* a single Pt adatom on bare InAs(110): HSE06//r²SCAN+rVV10 (remark: the same calculation in r2SCAN+rVV10 missed its lab check on barriers; the adatom is metastable, as it's lower once it enters or rearranges the surface; it may sink or react before it hops; probably depends on the cell's size) hopping barrier along the easiest diffusion direction 0.388 eV
* isolated H atom on the clean (10-10) surface of wurtzite-phase ZnO: PBEsol (remark: the same calculation in r2SCAN+rVV10 missed its lab check on barriers) hopping barrier along the easiest diffusion direction 0.981 eV, adatom migration barrier for hopping in the second most favorable direction 1.996 eV
* single tungsten adatom on the (100) surface of copper with quarter-monolayer iodine coverage: r²SCAN+rVV10 (remark: not checked against measurements; it may sink or react before it hops; the added element's arrangement is assumed) hopping barrier along the easiest diffusion direction 0.630 eV
* single Cu adatom on the Ta(110) surface alloy with 25 at.% Mn in the outermost layer: PBEsol (remark: not checked against measurements; a lower route may have been missed; the clean slab's structure differs between functionals; the added element's arrangement is assumed) hopping barrier along the easiest diffusion direction 0.661 eV
* single W atom adsorbed on clean TiC(100): r²SCAN+rVV10 (remark: this method missed its lab check on barriers) hopping barrier along the easiest diffusion direction 1.272 eV
* manganese adatom on rhenium (0001): PBEsol (remark: the same calculation in r2SCAN+rVV10 missed its lab check on barriers) hopping barrier along the easiest diffusion direction 0.093 eV
* a single W adatom on bare CoSi2(111), ending in a Si-Co-Si trilayer: rev-vdW-DF2 (remark: the same calculation in r2SCAN+rVV10 missed its lab check on barriers) hopping barrier along the easiest diffusion direction 2.731 eV
* single Cl atom adsorbed on clean MgO(100): r²SCAN+rVV10 (remark: this method missed its lab check on barriers) hopping barrier along the easiest diffusion direction 0.324 eV
* gallium adatom on iridium (100): r²SCAN+rVV10 (remark: this method missed its lab check on barriers) hopping barrier along the easiest diffusion direction 0.908 eV, E_a for exchange with a surface atom 1.484 eV
* single W adatom on the Al(111) surface alloy with 25 at.% Pd in the outermost layer: PBEsol (remark: not checked against measurements; a lower site may have been missed; the adatom is metastable, as it's lower once it enters or rearranges the surface; it may sink or react before it hops; the adatom is partly embedded, or the surface buckles under it; functionals disagree on its spin; the added element's arrangement is assumed) hopping barrier along the easiest diffusion direction 1.747 eV, E_a for exchange with a surface atom 0.000 eV
* a single Ti adatom on bare TaC(100): RPBE (remark: the same calculation in r2SCAN+rVV10 missed its lab check on barriers; functionals disagree on its spin) hopping barrier along the easiest diffusion direction 0.199 eV
* a single Ti adatom on Mo(110) under 1.5% of biaxial compression: RPBE (remark: not checked against measurements) hopping barrier along the easiest diffusion direction 0.325 eV
* a single Os adatom on Au(100): RPBE (remark: the same calculation in r2SCAN+rVV10 missed its lab check on barriers; the adatom is metastable, as it's lower once it enters or rearranges the surface) hopping barrier along the easiest diffusion direction 1.447 eV, E_a for exchange with a surface atom 0.035 eV
* isolated Al adatom on strained Ti(0001) (in-plane ε_xx = ε_yy = −1.5%): RPBE (remark: not checked against measurements) hopping barrier along the easiest diffusion direction 0.057 eV
* a single Al adatom on Ni(111) under 1.5% of biaxial tension: r²SCAN+rVV10 (remark: not checked against measurements) hopping barrier along the easiest diffusion direction 0.090 eV
* lone Ni adatom on an octahedrally coordinated (1T) HfSe2 monolayer: HSE06//r²SCAN+rVV10 (remark: the same calculation in r2SCAN+rVV10 missed its lab check on barriers) hopping barrier along the easiest diffusion direction 0.943 eV
* one Mg adatom on adsorbate-free anatase TiO2(101): r²SCAN+rVV10 (remark: this method missed its lab check on barriers; the search for paths was incomplete; the adatom is metastable, as it's lower once it enters or rearranges the surface; it may sink or react before it hops; it lies within the top layers, so is no ordinary adatom; assumes that the spin changes freely along the path) hopping barrier along the easiest diffusion direction 1.781 eV, adatom migration barrier for hopping in the second most favorable direction 2.585 eV
* Na adatom on adsorbate-free, siloxane-terminated α-quartz SiO2(0001), single-adatom limit: rev-vdW-DF2 (remark: the same calculation in r2SCAN+rVV10 missed its lab check on barriers; the search for paths was incomplete; a saddle lies slightly off the traced path) hopping barrier along the easiest diffusion direction 0.144 eV, adatom migration barrier for hopping in the second most favorable direction 0.148 eV
* adsorbed Hf monomer on clean W2N(001) in the tetragonal β-Mo2N-type phase: r²SCAN+rVV10 (remark: this method missed its lab check on barriers; the adatom is metastable, as it's lower once it enters or rearranges the surface; it may sink or react before it hops; the slab's magnetism may be an artefact; the surface is metastable, as it has a lower form) hopping barrier along the easiest diffusion direction 1.197 eV
* lone Cl adatom on an octahedrally coordinated (1T) HfS2 monolayer: PBEsol (remark: the same calculation in r2SCAN+rVV10 missed its lab check on barriers) hopping barrier along the easiest diffusion direction 0.382 eV
* a single Al adatom on monolayer 1T-ZrS2: HSE06//r²SCAN+rVV10 (remark: the same calculation in r2SCAN+rVV10 missed its lab check on barriers; the program warned about an electronic state; may depend on the cell and k-mesh) hopping barrier along the easiest diffusion direction 0.167 eV
* a single O adatom on V(110): PBEsol (remark: the same calculation in r2SCAN+rVV10 missed its lab check on barriers) hopping barrier along the easiest diffusion direction 0.562 eV
* a single In adatom on Ge(100)-(2×1), with one H on each dimer atom: PBEsol (remark: the same calculation in r2SCAN+rVV10 missed its lab check on barriers) hopping barrier along the easiest diffusion direction 0.154 eV, adatom migration barrier for hopping in the second most favorable direction 0.411 eV
* tin adatom on zinc (0001): PBEsol (remark: the same calculation in r2SCAN+rVV10 missed its lab check on barriers) hopping barrier along the easiest diffusion direction 0.066 eV
* titanium adatom on tungsten (100): r²SCAN+rVV10 (remark: this method missed its lab check on barriers; the slab's magnetism may be an artefact) hopping barrier along the easiest diffusion direction 1.103 eV, adatom migration barrier for hopping in the second most favorable direction 1.244 eV
* a single Sb adatom on Mg(0001): r²SCAN+rVV10 (remark: this method missed its lab check on barriers) hopping barrier along the easiest diffusion direction 0.116 eV
* single Pb adatom on bare Ti-terminated TiN(111): RPBE (remark: the same calculation in r2SCAN+rVV10 missed its lab check on barriers; the program warned about an electronic state; the slab's magnetism may be an artefact) hopping barrier along the easiest diffusion direction 0.063 eV